| compound | symmetry | theory | result |
|---|---|---|---|
| Cd3SeC3 | P-6m2 | DFT (r2SCAN) | cell volume per atom 17 Å³ per atom |
| VTaCB | P-6m2 | LAK | mean density of states in a window of roughly ±0.2 eV centred on E_F 0.321 states/eV per atom; average Fermi velocity 4.447 10⁵ m/s |